Mo5B2Si [Fmmm, No. 69]
functional: GGA-PBEsol
density of states within about 0.4 eV of the Fermi level: 0.621 states/eV per atom

Pt-Cu-Al compound Pt2CuAl [P4/mmm, No. 123]
functional: MS2
density of states within about 0.4 eV of the Fermi level: 0.205 states/eV per atom

HfNbW4Zr2Si8 [Pm]
functional: r²SCAN
density of states within about 0.4 eV of the Fermi level: 0.457 states/eV per atom
energy of mixing from HfW2ZrSi4 and NbW2ZrSi4 in the Pm structure: 0.946 meV/atom

lautite (CuAsS)
functional: BLYP
density of states within about 0.4 eV of the Fermi level: 0.084 states/eV per atom

Au-In-Ag-Sn compound AuIn2AgSn [Amm2, No. 38]
functional: GGA-PBE
remark: doubtful
density of states within about 0.4 eV of the Fermi level: 0.380 states/eV per atom

CuSrOS [Pm, No. 6]
functional: LDA
density of states within about 0.4 eV of the Fermi level: 0.327 states/eV per atom

Y-Fe-Cu compound Y6Fe3Cu [P-3, No. 147]
functional: GGA-PBEsol
remark: doubtful
density of states within about 0.4 eV of the Fermi level: 1.122 states/eV per atom
spin polarisation near the Fermi level: -29.72 %

lanthanum iron aluminum oxide La2FeAlO6 [R-3, No. 148], neutral missing aluminum atom, calculated in a cell of 40 atoms
functional: GGA-PBEsol
remark: doubtful
density of states within about 0.4 eV of the Fermi level: 0.326 states/eV per atom
spin polarisation near the Fermi level: -93.79 %
net spin moment of the cell: 6.998 μB
largest spin moment on one atom: 1.468 μB